First-principles data

1. GaLuY3B3 in Cm: SG4 (remark: doubtful: the cell and its end members may not have kept one structure) alloy formation enthalpy from the Cm parent compounds Y3LuB4 and Y3LuGa4 175.5 meV atom⁻¹